Simulation summary

## α-cristobalite SiO$_2$(101) surface with 4.9 single silanol groups per nm², band of the antisymmetric Si-C stretch of CH3 bonded to Si (mixed with the rock of CH3 bonded to Si; skeletal bend at Si bonded to two C and two O; one mode per cell) at the reacting site after the step O-H* + SiMe3(OEt) → O-SiMe2(OEt)* + CH4, slab model with a cell area of 1.6 nm²
r2SCAN+rVV10 results
remark: such values missed their lab check in r2SCAN+rVV10; the product may have lower forms
harmonic wavenumber: 809 1/cm